| crystal | space group | case | method | result |
|---|---|---|---|---|
| Nb4GaCu8Y3Sr8O32 | Imm2, No. 44 | - | r2SCAN+U | density ρ 5.86 g/cm³; E_compound − E_competing phases 34 meV/atom |
| ZnGa2SiSb4 | I-42m | - | r2SCAN+rVV10 | shear modulus G 35 GPa; modulus of elasticity in tension 87 GPa |
| Zr3Ge2(211) | P4/mbm, No. 127 | - | BEEF-vdW, on RPBE's structures | E_ads(N) from BEEF-vdW -2.52 eV |
| Ni7O8 | Fm-3m | - | r2SCAN+U | magnetization M 0.00 μB per atom |
| Zr3LiTe6 | P-3m1, No. 164 | - | r2SCAN+D4 | cell volume per atom 28.8 Å³ per atom |
| layered perovskite TiLaKO4(001) | - | - | r2SCAN+rVV10 | χ (semilocal DFT) 1.15 eV; ionization potential (semilocal DFT) 4.07 eV |
| Ga2Si2O7 | C2/c, No. 15 | - | HSE06 | cell volume per atom 11.1 Å³ per atom |
| Hf11N12 | P-1, No. 2 | Sb at infinite dilution | r²SCAN | solution energy of Sb on the N site 5.46 eV; N-site substitutional solution enthalpy of Sb at solute saturation 5.46 eV; change in supercell volume on replacing one nitrogen atom with antimony 14.4 Å3 |
| NaRbTe5 | Cm, No. 8 | - | HSE06 | calculated bandgap 0.47 eV |
| Pt2Ca3Ge3 | Cmcm, No. 63 | - | r²SCAN | magnetization M 0.00 μB per atom |
| Sn2ZnCdCu4S8 | C2, No. 5 | - | HSE06 | magnetization M 0.00 μB per atom |
| Ni2HfSb | P63/mmc | - | r2SCAN+rVV10 | heat of formation -0.56 eV atom⁻¹ |
| Zr16MgAs15 | Im-3m, No. 229 | - | r²SCAN | magnetization M 0.00 μB per atom |
| TaCr3Al24Ca16O64 | I-4, No. 82 | - | r²SCAN | magnetization M 0.01 μB per atom |
| Th2Pd2Sb | P4/mbm | - | r²SCAN | density ρ 11.07 g/cm³; E_compound − E_competing phases 30 meV/atom; atomization energy per atom 5.48 eV atom⁻¹; density of states at the Fermi energy 0.61 per eV per atom |
| CuEr4S3 | Cmmm, No. 65 | - | r²SCAN | density ρ 8.30 g/cm³; E_compound − E_competing phases 37 meV/atom; density of states at the Fermi energy 0.57 per eV per atom |